DFT results

Task: estimate the r2SCAN+rVV10 result for In₄MnZnS₈ (No. 8) (at 600 K).
Answer: phononic part of the thermal conductivity 2.3 W/(m·K), κL (isotopically pure) 2.3 W/(m·K), κL at 100 nm grain size 1.7 W/(m·K), lattice thermal diffusivity αL 1.3 mm²/s, constant-volume heat capacity 1.75 MJ/(m³ K) and anharmonic linewidth/frequency (heat-capacity-weighted, %) 4.9

Task: estimate the r2SCAN+U result for TiMn₂Sr₃O₉ (No. 164) (at 600 K).
Answer: lattice thermal conductivity along the a axis 4.3 W/(m·K), κL,b 4.3 W/(m·K) and lattice part of the thermal conductivity along c 4.1 W/(m·K)